MoCo4Al5 (P4/mmm), -2% biaxial strain in the (100) plane
functional: PBEsol
remark: doubtful: the average over energy may be far from the value at the Fermi level itself, and can even change the other way
N(E) within ~0.2 eV of E_F: 0.610 states/eV per atom

InPd5Zr4 (No. 123), under uniaxial strain of +2% in the [110] direction, other dimensions fixed
functional: HSE06
N(E) within ~0.2 eV of E_F: 0.653 states/eV per atom
strain-induced change in total energy: 4.108 meV atom⁻¹
uniaxial stress σ (positive in tension): 3.512 GPa

FeIr2Al4 (I4/mmm)
functional: SCAN
N(E) within ~0.2 eV of E_F: 0.240 states/eV per atom

Ag3BiInSn (No. 146), +4.5% [0001]/[1-100] shear strain
functional: LDA
N(E) within ~0.2 eV of E_F: 0.361 states/eV per atom

CuNiPd2Sn4 (No. 12), under uniaxial strain of +2.4% in the [001] direction, other dimensions fixed
functional: HSE06
N(E) within ~0.2 eV of E_F: 0.338 states/eV per atom
strain-induced change in total energy: 4.367 meV atom⁻¹
uniaxial stress σ (positive in tension): 2.938 GPa

Al4Ni5Ru (No. 156)
functional: PBEsol+SOC
N(E) within ~0.2 eV of E_F: 1.088 states/eV per atom
largest local magnetic moment (spin contribution): 0.611 μB
maximum absolute site-resolved orbital moment m_orb: 0.063 μB

Pt2ZrS3Te3 (P3m1), on the lattice of Hf2ZrS3Te3
functional: rev-vdW-DF2
N(E) within ~0.2 eV of E_F: 0.420 states/eV per atom

Si4Ti2WZr (No. 47)
functional: optB88-vdW
N(E) within ~0.2 eV of E_F: 0.610 states/eV per atom